Crystal; System; Functional; Remark; Result
gaseous IrF(NH2); name: amidofluoroiridium; PBE0-D3(BJ)//ωB97X-D3(BJ); not checked against measurements; anion vertical detachment energy 2.16 eV
gaseous Rh(NH2)2; name: diamidorhodium; B2GP-PLYP-D3(BJ)//ωB97X-D3(BJ); "not checked against measurements; a ground state's spin is unsure; spin-contaminated"; anion vertical detachment energy 1.60 eV
gaseous SiI(NMe2)3; name: tris(dimethylamino)iodosilane; PBE0-D3(BJ)//ωB97X-D3(BJ); "not checked against measurements; the ion is at best metastable"; anion vertical detachment energy 1.79 eV
gaseous BMe2(NH3); name: amminedimethylboron; CCSD(T)//ωB97X-D3(BJ); "not checked against measurements; the ion is at best metastable"; anion vertical detachment energy (the anion is in loosely held pieces) 0.66 eV
gaseous LaBr; name: lanthanum monobromide; PBE0-D3(BJ)//ωB97X-D3(BJ); not checked against measurements; anion vertical detachment energy 1.02 eV
gaseous Ti(OEt); name: ethoxotitanium; PBE0-D3(BJ)//ωB97X-D3(BJ); not checked against measurements; anion vertical detachment energy 0.68 eV
gaseous Me2SO2; name: dimethyl sulfone; ωB97M-V//ωB97X-D3(BJ); "not checked against measurements; the ion is at best metastable"; anion vertical detachment energy (the anion is in loosely held pieces) 2.91 eV
gaseous CH2=C=O; name: ketene; r²SCAN-D4//ωB97X-D3(BJ); "not checked against measurements; the ion is at best metastable"; anion vertical detachment energy 1.10 eV
gaseous RhI4; name: rhodium tetraiodide; B2GP-PLYP-D3(BJ)//ωB97X-D3(BJ); "not checked against measurements; a ground state's spin is unsure; spin-contaminated; probably a little low, as the bonds to iodine come out too short"; anion vertical detachment energy 4.27 eV
gaseous (SiF3)2O; name: hexafluorodisiloxane; CCSD(T)//ωB97X-D3(BJ); "not checked against measurements; the ion is at best metastable"; anion vertical detachment energy 2.77 eV
gaseous AcOnBu; name: butyl acetate; r²SCAN-D4//ωB97X-D3(BJ); "not checked against measurements; not a one-electron transition, so may not be a spectrum's first strong band; the ion is at best metastable"; anion vertical detachment energy (the anion is in loosely held pieces) 3.18 eV
gaseous NiCl2(cod); name: dichloro(1,5-cyclooctadiene)nickel; PBE0-D3(BJ)//ωB97X-D3(BJ); "not checked against measurements; the double hybrid and the other functionals disagree"; anion vertical detachment energy 2.55 eV
gaseous Ti(NMe2); name: (dimethylamido)titanium; CCSD(T)//ωB97X-D3(BJ); not checked against measurements; anion vertical detachment energy 0.88 eV
gaseous Ru(acac)(CO); name: (acetylacetonato)(carbonyl)ruthenium; r²SCAN-D4//ωB97X-D3(BJ); "not checked against measurements; a ground state's spin is unsure; not a one-electron transition, so may not be a spectrum's first strong band"; anion vertical detachment energy 1.85 eV
gaseous RhBr3; name: rhodium tribromide; r²SCAN-D4//ωB97X-D3(BJ); "not checked against measurements; a ground state's spin is unsure; not a one-electron transition, so may not be a spectrum's first strong band"; anion vertical detachment energy 4.00 eV
gaseous Sb(NH2); name: amidoantimony; PBE0-D3(BJ)//ωB97X-D3(BJ); not checked against measurements; anion vertical detachment energy 0.95 eV
gaseous IrCl3Br; name: bromotrichloroiridium; ωB97M-V//ωB97X-D3(BJ); not checked against measurements; anion vertical detachment energy 4.91 eV
gaseous ZrF2(NMe2)2; name: bis(dimethylamido)difluorozirconium; ωB97M-V//ωB97X-D3(BJ); "not checked against measurements; the ion is at best metastable"; anion vertical detachment energy 1.19 eV
gaseous PtOCl; name: chlorooxoplatinum; r²SCAN-D4//ωB97X-D3(BJ); not checked against measurements; anion vertical detachment energy 3.79 eV
gaseous PhCOOH; name: benzoic acid; r²SCAN-D4//ωB97X-D3(BJ); not checked against measurements; anion vertical detachment energy 0.52 eV
gaseous Co(allyl)(CO); name: (allyl)(carbonyl)cobalt; ωB97M-V//ωB97X-D3(BJ); "not checked against measurements; not a one-electron transition, so may not be a spectrum's first strong band"; anion vertical detachment energy 1.44 eV
gaseous Hf(OH); name: hydroxohafnium; B2GP-PLYP-D3(BJ)//ωB97X-D3(BJ); "not checked against measurements; not a one-electron transition, so may not be a spectrum's first strong band; more diffuse functions might bind the anion more; the ion is at best metastable"; anion vertical detachment energy -0.03 eV
gaseous SiH2FCl; name: chlorofluorosilane; ωB97M-V//ωB97X-D3(BJ); "not checked against measurements; the ion is at best metastable"; anion vertical detachment energy 2.19 eV
gaseous ZrMe2; name: dimethylzirconium; PBE0-D3(BJ)//ωB97X-D3(BJ); not checked against measurements; anion vertical detachment energy 0.59 eV